{"compound": "AlN(0001) slab with three F adatoms per four first-layer Al atoms", "system": "F atom (bonded to H, and to Al of the surface) of intact adsorbed HF, at a coverage of 1.00/nm²", "method": "r²SCAN ΔSCF on r²SCAN+rVV10 geometries", "remark": "not checked against measurements; the slab has an unscreened polarization field; partly dissociated, with a bond stretched by over 18%; a bond of the surface opens", "F 1s BE shift (reference: F attached to H in HF vapor) [eV]": -1.31, "ΔBE_initial(F 1s) vs. F bonded to H in HF(g) [eV]": 1.54, "electronic relaxation part of the fluorine 1s XPS shift, referenced to F attached to H in HF vapour [eV]": -2.85}
{"compound": "4H-carborundum", "system": "defect pair of a fluorine interstitial defect and a scandium-on-silicon substitution, 4H polytype, charge -2, on the Si site with 4 C at 1.88 to 1.89 Å, atom: F with 3 Si at 1.90 to 2.06 Å, 1 Sc at 2.21 Å and 6 C at 2.25 to 2.42 Å, part of the defect", "method": "r²SCAN ΔSCF", "remark": "such values missed their lab check, which had only other elements", "F 1s core-level shift with respect to F_C in the +1 charge state [eV]": -3.25, "initial-state F 1s binding-energy shift with respect to the F_C defect with charge +1 [eV]": -3.21, "final-state contribution to the F 1s core-level shift relative to F on the C site in charge state +1 [eV]": -0.04}
{"compound": "bare, unpassivated (100) MgO", "system": "F atom (bonded to Mo, and to Mg of the surface; one of 4 alike) of intact adsorbed MoF6, at a coverage of 0.71/nm²", "method": "PBEsol ΔSCF on r²SCAN+rVV10 geometries", "remark": "not checked against measurements; a bond of the surface opens; less sure, as electrons probably drifted into a level that the hole pulls down", "F 1s BE shift (reference: F attached to Mo in MoF6 vapor) [eV]": -3.23}
{"compound": "HfO2(001) (monoclinic, aminated, 3.8 bridging NH2 + 3.8 bridging OH per nm²)", "system": "F atom (in F2N; bonded to N; F-N 1.39 Å) of reacted NF3 (split into F2N (on N) and F (on Hf)), at a coverage of 0.95/nm²", "method": "r²SCAN ΔSCF on r²SCAN+rVV10 geometries", "remark": "not checked against measurements; the surface is metastable, as it has a lower form; other products may be lower; less sure, as electrons probably drifted into a level that the hole pulls down", "F 1s BE shift (reference: F attached to N in NF3 vapor) [eV]": -2.54, "electronic relaxation part of the fluorine 1s XPS shift, referenced to F attached to N in NF3 vapour [eV]": -1.59}
{"compound": "disilicon dinitride oxide", "space_group": "Cmc21, no. 36", "system": "defect pair of a fluorine-on-oxygen substitution and an aluminum-on-silicon substitution, charge 0, atom: F with 1 Si at 1.70 Å and 1 Al at 1.83 Å, part of the defect", "method": "r²SCAN ΔSCF", "remark": "such values missed their lab check, which had only other elements", "F 1s core-level shift with respect to F_O in the +1 charge state [eV]": -0.79, "initial-state F 1s binding-energy shift with respect to the F_O defect with charge +1 [eV]": -1.06, "final-state contribution to the F 1s core-level shift relative to F on the O site in charge state +1 [eV]": 0.27}
{"compound": "hexagonal La2O3", "space_group": "P-3m1", "system": "F on O's site next to Si on La's site, charge 0, on the O site with 4 La at 2.37 to 2.45 Å, atom: F with 3 La at 2.46 to 2.50 Å and 3 O at 2.80 to 3.08 Å, part of the defect", "method": "r²SCAN ΔSCF", "remark": "such values missed their lab check, which had only other elements", "F 1s core-level shift with respect to F_O in the +1 charge state [eV]": -0.71, "initial-state F 1s binding-energy shift with respect to the F_O defect with charge +1 [eV]": -0.73, "final-state contribution to the F 1s core-level shift relative to F on the O site in charge state +1 [eV]": 0.02}
{"compound": "SiO2(101) (α-cristobalite, single SiOH: 4.9 nm⁻²)", "system": "F atom (bonded to Si of the surface) of adsorbed atomic F, at a coverage of 0.61/nm²", "method": "PBEsol ΔSCF on r²SCAN+rVV10 geometries", "remark": "not checked against measurements; at best metastable, as a reacted form is lower; a bond of the surface opens", "F 1s BE shift (reference: F attached to H in HF vapor) [eV]": -2.01}
{"compound": "quartz-type germanium(IV) oxide", "system": "defect pair of a fluorine-on-oxygen substitution and an aluminum-on-germanium substitution, charge 0, atom: F with 1 Ge at 1.82 Å and 1 Al at 1.87 Å, part of the defect", "method": "HSE06 ΔSCF on r²SCAN geometries", "remark": "such values missed their lab check, which had only other elements", "F 1s core-level shift with respect to F_O in the +1 charge state [eV]": -0.67}
{"compound": "alpha-gallium mononitride", "system": "defect pair of a fluorine-on-nitrogen substitution and a cadmium-on-gallium substitution, charge +1, atom: F with 3 Ga at 2.12 to 2.18 Å and 1 Cd at 2.39 Å, part of the defect", "method": "HSE06 ΔSCF on r²SCAN geometries", "remark": "such values missed their lab check, which had only other elements", "F 1s core-level shift with respect to F_N in the +2 charge state [eV]": -0.38}
{"compound": "bare W(110)", "system": "F atom (bonded to H, and to W of the surface) of intact adsorbed HF, coverage 0.88 per nm²", "method": "RPBE ΔSCF on r²SCAN+rVV10 geometries", "remark": "not checked against measurements; at best metastable, as a reacted form is lower", "ΔBE(F 1s) vs. F bonded to H in HF(g) (adsorbate-free surface work function Φ added) [eV]": -3.47}
{"compound": "Ge(100)-(2×1) with one OH and one H coadsorbed on each dimer in a non-alternating arrangement along the row", "system": "F atom (in C5H2F6O2; bonded to C; one of 6 alike) of reacted hexafluoroacetylacetone (enol) (turned into C5H3F6O3 (with OH from the slab, on Ge)), at a coverage of 0.78/nm²", "method": "HSE06 ΔSCF on r²SCAN+rVV10 geometries", "remark": "not checked against measurements; other products may be lower", "F 1s binding energy shift with respect to F bonded to C in Hhfac vapor, average of 6 like atoms [eV]": -2.04}
{"compound": "bare wurtzite ZnO(10-10)", "system": "F atom (bonded to 2 Zn of the surface) of the adsorbed product of the step WF5* → WF4* + F* (earlier: WF6 dissociates at its bond to F), coverage 0.75 per nm²", "method": "PBEsol ΔSCF on r²SCAN+rVV10 geometries", "remark": "not checked against measurements; the product may have lower forms", "F 1s BE shift (reference: F attached to W in WF6 vapor) [eV]": -4.41}
{"compound": "bare monoclinic ZrO2(-111)", "system": "F atom (bonded to C; one of 5 alike) of intact adsorbed hexafluoroacetylacetone (enol), coverage 0.75 per nm²", "method": "HSE06 ΔSCF on r²SCAN+rVV10 geometries", "remark": "not checked against measurements; at best metastable, as a reacted form is lower", "F 1s binding energy shift with respect to F bonded to C in Hhfac vapor, average of 5 like atoms [eV]": -1.39}
{"compound": "non-crystalline Al2O3 carrying 7.2 OH per nm² of surface", "system": "F atom (in a molecule with no bond to the surface; bonded to C; F-C 1.35 Å; one of 2 alike) of intact adsorbed hexafluorobutadiene, at a coverage of 0.90/nm²", "method": "r²SCAN ΔSCF on r²SCAN+rVV10 geometries", "remark": "not checked against measurements; one small patch, and a learned potential made the glass; the surface is metastable, as it has a lower form", "ΔEB(F 1s) relative to gas-phase C4F6, F bonded to C at 1.35 Å [eV]": -1.26, "initial-state part of the F 1s shift (relative to F bonded to C in gaseous C4F6, F-C 1.35 Å) [eV]": -0.41, "final-state (screening) part of the F 1s shift (relative to F bonded to C in gaseous C4F6, F-C 1.35 Å) [eV]": -0.85}
{"compound": "clean β-Si3N4(10-10) surface", "system": "F atom (in F4W; bonded to W; one of 4 alike) of reacted WF6 (split into F4W (on N) and 2 × F (on Si)), at a coverage of 0.76/nm²", "method": "PBEsol ΔSCF on r²SCAN+rVV10 geometries", "remark": "not checked against measurements; other products may be lower; less sure, as electrons probably drifted into a level that the hole pulls down", "F 1s BE shift (reference: F attached to W in WF6 vapor) [eV]": -2.69}
{"compound": "bare β-Ga2O3(010)", "system": "F atom (bonded to 2 Ga of the surface) of reacted SiF4 (split into F3Si (on Ga and O) and F (on Ga)), coverage 0.73 per nm²", "method": "HSE06 ΔSCF on r²SCAN+rVV10 geometries", "remark": "not checked against measurements; the surface is metastable, as it has a lower form; other products may be lower", "F 1s BE shift (reference: F attached to Si in SiF4 vapor) [eV]": -3.17}